CHCHCCH* → CHCHCC* + H* on Co/Si-terminated CoSi2(110) by harmonic transition-state theory on rev-vdW-DF2 (remark: this method missed its lab check on barriers) => decadic logarithm of the forward rate coefficient in s⁻¹ at 200 °C -3.3, decadic logarithm of the forward rate coefficient in s⁻¹ at 300 °C -0.3, decadic logarithm of the forward rate coefficient in s⁻¹ at 400 °C 1.8, log10 of the site-normalized backward rate constant in s⁻¹ at unit coverages, 300 °C 6.8
ZrAl (Cmcm, #63), at stoichiometry by RPBE + transition-state theory with r²SCAN vibrations (remark: the same calculation in r2SCAN missed its lab check on diffusion in compounds; a lower path may exist) => activation energy for net-transport (not tracer) diffusion of Al along the a axis at 300 °C 2.94 eV, base-10 logarithm of the net-transport diffusion coefficient of aluminum along [100], as distinct from its tracer value, in cm²/s at 100 °C -40.7, base-10 logarithm of the net-transport diffusion coefficient of aluminum along [100], as distinct from its tracer value, in cm²/s at 300 °C -26.8, base-10 logarithm of the net-transport diffusion coefficient of aluminum along [100], as distinct from its tracer value, in cm²/s at 400 °C -23.0
hydrogen-passivated (2×1) reconstruction of the silicon (001) surface, outside the reaction site, reaction BH3(g) → BH2* + H* (dissociative adsorption) at the two atoms of one dimer (bare Si and bare Si), periodic surface cell, 2.36 nm² by r²SCAN+rVV10 (remark: not checked against measurements) => E_rxn (product vs. separated reactants) -2.30 eV
untwisted double-layer MoSe2 with staggered AbA BcB stacking order, under -1% biaxial strain, stacking listed bottom to top, anions in uppercase by rev-vdW-DF2 (remark: not checked against measurements) => vacuum-aligned VBM (upper-side vacuum) -5.449 eV, CBM vs. vacuum (top surface) -4.208 eV
the gas-phase dissociative ionization e⁻ + C3F6 → CF3CFCF⁺ (rearranged) + F + 2 e⁻, parent molecule: hexafluoropropene by ωB97M-V//ωB97X-D3(BJ) => thermodynamic energy threshold E_thr at 0 K 12.78 eV
bare Cu(111), reaction Hf(NEtMe)4 → Hf(NEtMe)3* + NEtMe* (Hf(NEtMe)4 = tetrakis(ethylmethylamido)hafnium) at a full inhibitor layer of ethanol (bound by EtOH → C2H5O* + ½ H2; 4.7 per nm²), 1.48 nm² cell by rev-vdW-DF2//r²SCAN+rVV10 (remark: not checked against measurements; a product has no bond to the surface, and might desorb; includes a rearrangement of the surface; the inhibitors move aside, over an unknown barrier) => energy change of reaction from isolated reactants to adsorbed products -0.74 eV
zinc selenide (ZnSe) (F-43m, #216), intrinsic Frank partial, (111) stacking fault bounded by 1/3⟨111⟩ partials running along ⟨110⟩, minimum-energy core found, arrayed dipoles with a core-to-core spacing of 17 Å by r2SCAN (remark: not checked against measurements) => Kb²/4π 0.240 eV/Å, mean dislocation formation volume per unit length for the Se and Zn cores 3.8 Å³/Å
reactant complex of the gas-phase insertion MoH2Cp2 + SiF2 → MoH(SiHF2)Cp2, multiplicity = 1 by ωB97X-D3(BJ) => Mo-H internuclear distance for the bond broken in going from reactants to products 1.70 Å, Mayer bond order of the Mo–H bond broken in the reaction 0.69, r(Mo–Si) for the bond made in the reaction 3.13 Å, Mo-Si Mayer bond order (bond formed by the reaction) 0.39, r(Si–H) for the bond made in the reaction 2.00 Å, Si-H Mayer bond order (bond formed by the reaction) 0.19
a free-standing (011) film of 8 cation layers cut from polar orthorhombic (Pca21) Hf0.5Zr0.5O2, polar axis c, Hf and Zr in alternate planes, with 1 H2O taken up on each face per 37 Å² cell by r²SCAN+rVV10 (remark: not checked against measurements; it may have no barrier to the lower form; sensitive to the arrangement of H; only metastable; the k-mesh can miss a band edge) => surface ionization energy at the positive end of the polarization 5.30 eV, E_vac − E_VBM at the negative polar surface 7.30 eV, electron affinity (positive polarization face) 2.04 eV, EA of the negatively polarized surface 4.05 eV, computed bandgap (counting any surface states) 3.26 eV
HfF4(100) with one added HfF4 unit, ligand transfer F* + TiCl4 → Cl* + TiFCl3, which hands Cl to the added Hf atom (originally bonded to 6 F), 1.52 nm² cell by HSE06-D3(BJ)//r²SCAN+rVV10 (remark: r2SCAN+rVV10 missed its lab check on barriers; a higher saddle may lie on the way) => intrinsic activation energy (relative to the adsorbed reactant) 0.07 eV, TS energy relative to separated reactants -0.97 eV, reverse barrier from the adsorbed products 0.08 eV, overall activation energy with desorption included, taken as the largest climb from any state to a later one 1.09 eV
the gas-phase dissociation GeH3(SiMe3) → GeH3 + SiMe3 by ωB97M-V//ωB97X-D3(BJ) (remark: not checked against measurements) => bond strength (BDE, 0 K) 3.27 eV
W in hcp Ru at the symmetric tilt grain boundary with boundary plane (11-21) and rotation axis [1-100], one segregated atom for every 0.84 nm² of boundary by r2SCAN (remark: not checked against measurements; the host has moments that may be an artifact) => surface segregation energy from a substitutional site in bulk Ru, solute at its most stable site on either fracture surface (negative if bound) -0.29 eV